Calculated properties

the reaction CHCHO* → CHCO* + H* on Ir(100) by non-spin-polarized r2SCAN+rVV10//rev-vdW-DF2 in VASP (remark: the same calculation in rev-vdW-DF2 missed its lab check; these minima needn't be the lowest) => forward activation energy from the local minimum immediately preceding the transition state 0.110 eV, reverse reaction barrier, E_b,rev, from the minimum reached by downhill relaxation from the TS to the product side 0.813 eV